DFT results

RPBE ΔSCF on r2SCAN+rVV10 geometries run on bare Cu(111), surface Cu atom (bonded to 9 Cu, and to Br of the adsorbate; level with the adsorbate-free surface's top heavy atom; one of 5 alike) beside reacted SiBr4 (split into Br3Si (on Cu) and Br (on Cu)), coverage 1.14 per nm² (remark: its lab check passed, but had no case like this; other products may be lower) finished: core-level Cu 2p3/2 binding energy (from the Fermi level, calibrated to one measured line) = 932.62 eV, core-level Cu 2p3/2 binding-energy shift (relative to the substrate's own line) = -0.19 eV